amorphous SiO2 with 4.1 OH per nm², reaction [C2H3O2]* + Ru(dmpd)2 → dmpd* + [C2H3O2]Ru(dmpd) (Ru(dmpd)2 = bis(2,4-dimethylpentadienyl)ruthenium) at a full inhibitor layer of acetic acid (bound by AcOH + OH* → C2H3O2* + H2O; 3.4 per nm²), 1.45 nm² cell
functional: optB88-vdW//r2SCAN+rVV10
remark: not checked against measurements; a higher saddle may lie on the way; from a constrained structure, not a true saddle; one patch of a glass that a learned potential made; the slab has a lower form
transition-state energy (relative to the separated reactants): 2.51 eV
activation barrier (from the adsorbed state): 3.52 eV